Computed values

r²SCAN run on Cs2AgPtO4 in Amm2 finished: formation energy = -0.86 eV/atom
r2SCAN+rVV10 run on Cs₃Li₂NpBr₉ in P3̄m1, #164 finished: formation energy = -1.89 eV/atom
r²SCAN run on Sc6Ni2Te in Immm finished: formation energy = -0.45 eV/atom
r2SCAN+U run on BaV₇O₉ in P4/mmm, #123 finished: formation energy = -2.21 eV/atom
r²SCAN run on V5Ge3C in P63/mcm finished: formation energy = -0.47 eV/atom
r²SCAN run on LaPtInGa2 in P4/nmm finished: formation energy = -0.88 eV/atom
r2SCAN+rVV10 run on KPbBiBr₆ in P3̄1c, #163 finished: formation energy = -1.14 eV/atom
r²SCAN run on CdAsP in I2₁2₁2₁, #24 finished: formation energy = -0.15 eV/atom